Computed values

compound, system, method, remark, nuclear quadrupole coupling constant C_Q of ⁷¹Ga [MHz]
"InGaZnO4 (amorphous, quench rate = 3 K/ps)", "Ga atom (bonded to 4 O; 3.51 Å from the defect) at an O vacancy holding two H (charge +2; as one H on metal and a hydroxyl; the missing O was bonded to 1 In, 1 Ga and 2 Zn; nearest metals Ga at 1.9 Å, Zn at 2.1 Å, Zn at 2.5 Å, In at 2.6 Å and Ga at 3.5 Å)", LAK on r2SCAN geometries, such values missed their lab check; a learned potential made the glass; includes a lasting rearrangement of the glass, 9.0